First-principles data

In3ZnMg4 [P4/mmm] by r²SCAN -> average Bader charge of Mg 1.45 e, average Bader charge of Zn -1.80 e, average Bader charge of In -1.33 e
PuP5 [P21/m] by r²SCAN -> magnitude of m_s(Pu) with SOC 4.63 Bohr magnetons
CuVSi [Pnma] by r²SCAN -> average atomic basin volume of vanadium from Bader analysis 10.7 Å3, average atomic basin volume of copper from Bader analysis 12.4 Å3, average atomic basin volume of silicon from Bader analysis 15.0 Å3
YSbAs2 [Pm] by r²SCAN+rVV10 -> electric field gradient (EFG) V_zz at yttrium nuclei 1.78 ×10²¹ V/m², EFG asymmetry parameter η at the Y site 0.29, electric field gradient (EFG) V_zz at antimony nuclei -8.22 ×10²¹ V/m², EFG asymmetry parameter η at the Sb site 0.24, Sb quadrupolar coupling constant C_Q (absolute value) 108 MHz, highest Sb NQR frequency 32.0 MHz
CuBiTeO6 [P2/c] by r²SCAN -> net magnetic moment μ 0.0 Bohr magnetons per atom
La2Rh4Zn3 [Cmce] by r²SCAN -> 3d orbital population per Zn atom (occupied states) 10, centroid of the occupied Zn 3d PDOS (E_F = 0) -7.01 eV
KCaP3O9 [P-6c2] by r²SCAN -> Ca quadrupolar coupling constant C_Q (absolute value) 0.371 MHz, highest Ca NQR frequency 0.079 MHz, electric field gradient (EFG) V_zz at phosphorus nuclei -7.72 ×10²¹ V/m², EFG asymmetry parameter η at the P site 0.88
CrF3·3H2O [R3m] by r²SCAN+U+rVV10 -> V/N 9 Å3/atom
CuPd7Sb2 [I4/mmm] by r²SCAN -> density of electronic states at ε_F 0.35 per eV per atom
Ir3Y2Ge5 [Ibam] by r²SCAN -> unscreened Drude plasma energy 2.56 eV, energy of the lowest-lying plasmon 18.75 eV, total solar absorptance of an opaque surface 52 %, light transmittance τ_v of a 10 nm layer 31 %, hyperbolic bandwidth 0.00 eV, average imaginary part of the interband relative permittivity (800–2500 nm) 26
NaB3O5 [Pna2_1] by r²SCAN -> 2p orbital population per B atom (occupied states) 1.1, boron 2p band centre (filled states only, valence band top at zero) -4.81 eV, 2p orbital population per O atom (occupied states) 4.9, oxygen 2p band centre (filled states only, valence band top at zero) -2.83 eV
C16H6CuN8 [P-1] by r²SCAN+rVV10 -> C45 0.0 GPa, C46 1.3 GPa, C56 0.3 GPa
Bi2AuRb2Cs3 [R-3m] by r²SCAN+rVV10 shifted to the HSE06 gap -> long-wavelength refractive index 2.76, electronic dielectric constant 7.59, n(589 nm) 3.94, long-wavelength birefringence 0.562, birefringence at 589 nm 2.013, lowest photon energy with direct absorption coefficient α_dir ≥ 1 μm⁻¹ 1.67 eV
Fe3Co [R-3m] by r²SCAN -> unscreened Drude plasma energy 6.35 eV, minimum unscreened plasma energy over polarizations 6.24 eV, energy of the lowest-lying plasmon 7.05 eV, negative of the ratio of the real to the imaginary part of the permittivity at 633 nm 0.04, total solar absorptance of an opaque surface 37 %, light transmittance τ_v of a 10 nm layer 23 %
Sn2CoAc [Cmcm] by r²SCAN -> DOS(E_F) (with SOC) 0.31 per eV per atom
TaLaSe3 [C2/m] by r²SCAN -> E_form -1.5 eV per atom
monazite-type EuPO4 by r²SCAN -> average electron effective mass 17.00 m_e
CoMo2S4 [C2/c] by r²SCAN -> C11 207 GPa, C12 59.2 GPa, C13 58.1 GPa, C22 240 GPa, C23 63.3 GPa, C33 145 GPa
Mg14MnAl [Amm2] by r²SCAN -> resistivity–mean free path product along the worst axis 16.9 ×10⁻¹⁶ Ω m², spin polarization P of the electric current 20 %
Ni4Hf3Sc [Pm] by r²SCAN -> average Bader charge of Sc 1.53 e, average Bader charge of Hf 1.43 e, average Bader charge of Ni -1.45 e
Al3CuGd3Ge2 [P-62m] by r²SCAN -> average atomic basin volume of gadolinium from Bader analysis 18.2 Å3, average atomic basin volume of copper from Bader analysis 21.3 Å3, average atomic basin volume of aluminum from Bader analysis 15.9 Å3, average atomic basin volume of germanium from Bader analysis 28.4 Å3
C8H5FeNO2S [P2_1/m] by r²SCAN+rVV10 -> C11 19.6 GPa, C12 4.3 GPa, C13 11.1 GPa, C22 24.6 GPa, C23 5.2 GPa, C33 26.7 GPa
PtGeS [P213] by r²SCAN -> valence-band separation E_v1 − E_v2 0.14 eV
AlPtNiLa [R3m] by r²SCAN -> 5d orbital population per La atom (occupied states) 2.1, centroid of the occupied La 5d PDOS (E_F = 0) -2.58 eV, 4f orbital population per La atom (occupied states) 0.2, centroid of the occupied La 4f PDOS (E_F = 0) -2.00 eV, 3d orbital population per Ni atom (occupied states) 8.9, centroid of the occupied Ni 3d PDOS (E_F = 0) -1.66 eV
V4W3Mo4 [C2/m] by r²SCAN -> hyperbolic bandwidth 0.00 eV, average imaginary part of the interband relative permittivity (800–2500 nm) 46
Ti2BN [Cmcm] by r²SCAN -> incompressibility 241 GPa
Ni2CoV3(PO4)6 [P1] by HSE -> largest absolute integrated magnetization in any Co atomic sphere 2.60 Bohr magnetons, largest absolute integrated magnetization in any Ni atomic sphere 1.78 Bohr magnetons, largest absolute integrated magnetization in any V atomic sphere 0.81 Bohr magnetons
Y2HoRb3Se6 [C2/m] by r²SCAN+rVV10 shifted to the HSE06 gap (remark: 4f levels left out) -> lowest photon energy with direct absorption coefficient α_dir ≥ 1 μm⁻¹ 3.57 eV, theoretical E_onset − E_g 0.81 eV, lowest photon energy with direct absorption coefficient α_dir ≥ 10 μm⁻¹ 3.63 eV, direct absorption coefficient at 589 nm 0.00 per μm, ideal solar cell efficiency η (thickness L = 0.5 μm, direct absorption) 0.8 %
Ga4Zn2Sr3 [P-6m2] by r²SCAN -> ε_1 at 633 nm 0.14, imaginary relative permittivity (2nk) at 633 nm 18
YMg5Pd [Cmcm] by r²SCAN -> interband contribution to ε_2 at 0.5 eV 95, interband contribution to ε_2 at 0.75 eV 89, interband contribution to ε_2 at 1 eV 59, interband contribution to ε_2 at 1.25 eV 41, interband contribution to ε_2 at 1.5 eV 28, interband contribution to ε_2 at 2 eV 16
C8H7NO3S [P2_1/m] by r²SCAN+rVV10 -> S quadrupolar coupling constant C_Q (absolute value) 9.57 MHz, highest S NQR frequency 4.83 MHz
Cr5Te4Se4 [C2/m] by r²SCAN -> density of electronic states at ε_F 0.35 per eV per atom